Within HSE06, KNpO<sub>3</sub> in Pnma, #62 is found to have a computed E<sub>g</sub> of 2.72 eV.
Ca<sub>5</sub>Fe<sub>4</sub>Mn<sub>4</sub>O<sub>24</sub>Sr<sub>3</sub> in Cm, #8 was studied in HSE06, where its computed E<sub>g</sub> equals 0.00 eV.
Within HSE06, IrHfBa₂O₆ in R3̄m, rhombohedral is found to have a computed E<sub>g</sub> of 0.87 eV.
BaS<sub>3</sub>Sn<sub>2</sub> in P2<sub>1</sub>/m, #11 was studied in HSE06, where its computed E<sub>g</sub> equals 1.85 eV.
Within HSE06, C<sub>22</sub>H<sub>15</sub>NOS in P-1, #2 is found to have a computed E<sub>g</sub> of 2.64 eV.
Within r2SCAN, Ag<sub>7</sub>Se<sub>3</sub>Te in Cm, #8 is found to have a computed E<sub>g</sub> of 0.00 eV.
Within r2SCAN, Au<sub>2</sub>Pd<sub>6</sub>Y in P4<sub>2</sub>/mnm, #136 is found to have a computed E<sub>g</sub> of 0.00 eV.
Within r2SCAN, NSSe<sub>2</sub>Y<sub>4</sub> in P2/m, #10 is found to have a computed E<sub>g</sub> of 0.00 eV.
AsRhTi in F-43m, #216 was studied in HSE06, where its computed E<sub>g</sub> equals 1.63 eV.
Within HSE06, SeTa<sub>2</sub>Te<sub>2</sub> in C2/m, #12 is found to have a computed E<sub>g</sub> of 0.00 eV.
Ba<sub>3</sub>BiO<sub>9</sub>Pd<sub>2</sub> in C2/c, #15 was studied in HSE06, where its computed E<sub>g</sub> equals 0.00 eV.
elpasolite Cs<sub>2</sub>F<sub>6</sub>LuNa was studied in r2SCAN, where its computed E<sub>g</sub> equals 7.03 eV.